Calculated properties

formula  symmetry  case  theory  remark  result  measured
trigonal AlNaP  P3̄m1, no. 164  (0001) facet  r²SCAN  -  valence band maximum below the vacuum level 2.35 eV  -
triclinic CaB₄O₆F₂  P1̄, no. 2  -  r2SCAN+rVV10  -  modulus of elasticity in shear 24 GPa; Young's modulus E 56 GPa  -
spinel Fe₂ZnO₄  Fd3̄m, no. 227  (311) facet  r2SCAN+U  may be polar  surface formation energy 1.39 J/m^2  -
cubic CoNi₅S₈  F4̄3m, no. 216  -  PBEsol+DMFT at 600 K with a fixed double counting, paramagnetic  -  energy gap from paramagnetic DMFT 0.0 eV; DMFT quasiparticle mass enhancement m*/m_b 1.30; electronic specific heat coefficient γ per formula unit from dynamical mean-field theory 24.1 mJ/(mol K²); maximum DMFT instantaneous local moment √⟨m_z²⟩ 1.59 μB; largest screened local moment along one axis from paramagnetic DMFT 0.40 μB  -
delafossite FeAgO₂  R3̄m, no. 166  -  r2SCAN+U  -  magnetization M 0.00 Bohr magnetons per atom  -
SiSe  Cmc21  -  derived from AFQMC on cohesion (with the RPA's size correction)  -  correlation part of the cohesive energy 1.74 eV atom⁻¹  -
hexagonal BeLiKH₄  P6₃, no. 173  -  r²SCAN  -  B_0 23 GPa  -
cubic Ti₄MgO₈  F4̄3m, no. 216  -  PBEsol+DMFT at 600 K, paramagnetic  -  DMFT quasiparticle mass enhancement m*/m_b 1.46; electronic specific heat coefficient γ per formula unit from dynamical mean-field theory 28.6 mJ/(mol K²); DMFT instantaneous local magnetic moment 1.253 μB; DMFT persistent local moment 0.20 μB; energy gap from paramagnetic DMFT 0.0 eV  -
K3BS3  P21/c  -  r²SCAN  -  magnetization M 0.00 Bohr magnetons per atom  -
Sc2ReOs3  P63/mmc  -  r²SCAN  -  B_0 249 GPa  -
orthorhombic Cs₂S₃  Cmc2₁, no. 36  (111) facet  r²SCAN  -  surface formation energy 0.17 J/m^2  -
trigonal CaSiTeO₆  P312, no. 149  -  r²SCAN  -  magnetization M 0.00 Bohr magnetons per atom  -
hexagonal Y2O2S  P-3m1  -  r²SCAN  -  crystallographic density D_x 4.89 g/cm^3; cohesive energy per atom 6.89 eV atom⁻¹  density 4.86 g/cm³ (trigonal, 293 K)
cubic Cd₃MgS₄  P4̄3m, no. 215  -  r2SCAN+rVV10  -  B_0 62 GPa  -
orthorhombic CoMoTi₄  Amm2, no. 38  -  r²SCAN  -  B_0 140 GPa  -
tetragonal ScLaGe  I4/mmm, no. 139  -  r²SCAN  -  B_0 65 GPa  -